With r²SCAN+rVV10, we obtain for Sb5Se5S2 (C2/m) (remark: elastically unstable) a second-order elastic constant C46 of -7.8 GPa.
Calculations on LaHf2F11 (Ibam) with r2SCAN meta-GGA yield a second-order elastic constant C44 of 41.5 GPa, a second-order elastic constant C55 of 48.5 GPa and a second-order elastic constant C66 of 61.9 GPa.
Calculations on bismuth oxyfluoride (BiOF) (Pnma) with r2SCAN meta-GGA yield a second-order elastic constant C11 of 82.9 GPa, a second-order elastic constant C12 of 22.4 GPa, a second-order elastic constant C13 of 20.8 GPa, a second-order elastic constant C22 of 143 GPa, a second-order elastic constant C23 of 36.1 GPa and a second-order elastic constant C33 of 109 GPa.
With r²SCAN+U, we obtain for Bi2CoRhO6 (P2_1/c) a second-order elastic constant C11 of 205 GPa, a second-order elastic constant C12 of 90.8 GPa, a second-order elastic constant C13 of 64.6 GPa, a second-order elastic constant C22 of 189 GPa, a second-order elastic constant C23 of 95.5 GPa and a second-order elastic constant C33 of 176 GPa.
With r2SCAN meta-GGA, we obtain for Lu3(SeO3)4F (P6_3) a second-order elastic constant C11 of 84.5 GPa, a second-order elastic constant C12 of 41.1 GPa, a second-order elastic constant C13 of 25.1 GPa, a second-order elastic constant C33 of 116 GPa and a second-order elastic constant C44 of 29.9 GPa.
With r2SCAN meta-GGA, we obtain for V3Pd2Pt3 (Immm) a second-order elastic constant C11 of 301 GPa, a second-order elastic constant C12 of 168 GPa, a second-order elastic constant C13 of 156 GPa, a second-order elastic constant C22 of 277 GPa, a second-order elastic constant C23 of 149 GPa and a second-order elastic constant C33 of 263 GPa.
Calculations on C6H5IN2O2 (P-1) with r²SCAN+rVV10 yield a second-order elastic constant C45 of 6.1 GPa, a second-order elastic constant C46 of -2.0 GPa and a second-order elastic constant C56 of -4.8 GPa.
Calculations on NiRhAs (P4/nmm) with r2SCAN meta-GGA yield a second-order elastic constant C11 of 268 GPa, a second-order elastic constant C12 of 164 GPa, a second-order elastic constant C13 of 164 GPa, a second-order elastic constant C33 of 367 GPa, a second-order elastic constant C44 of 71.2 GPa and a second-order elastic constant C66 of 83.4 GPa.
With r2SCAN meta-GGA, we obtain for Sc4Pt2AuZn (R-3m) a second-order elastic constant C11 of 188 GPa, a second-order elastic constant C12 of 97.6 GPa, a second-order elastic constant C13 of 88.1 GPa, a second-order elastic constant C33 of 170 GPa, a second-order elastic constant C44 of 37.2 GPa and a second-order elastic constant C14 of -9.9 GPa.
Calculations on Cs2ZnP2Se6 (P-1) with r²SCAN+rVV10 yield a second-order elastic constant C45 of 3.3 GPa, a second-order elastic constant C46 of 0.5 GPa and a second-order elastic constant C56 of 2.1 GPa.
With r2SCAN meta-GGA, we obtain for NaSO2 (P2/c) (remark: elastically unstable) a second-order elastic constant C44 of 1.2 GPa, a second-order elastic constant C55 of 26.6 GPa, a second-order elastic constant C66 of -8.7 GPa, a second-order elastic constant C15 of -8.1 GPa, a second-order elastic constant C25 of -3.9 GPa and a second-order elastic constant C35 of -17.1 GPa.
Calculations on Cu4FeGe2S7 (C2) with r2SCAN meta-GGA yield a second-order elastic constant C11 of 130 GPa, a second-order elastic constant C12 of 67.4 GPa, a second-order elastic constant C13 of 49.3 GPa, a second-order elastic constant C22 of 112 GPa, a second-order elastic constant C23 of 70.1 GPa and a second-order elastic constant C33 of 127 GPa.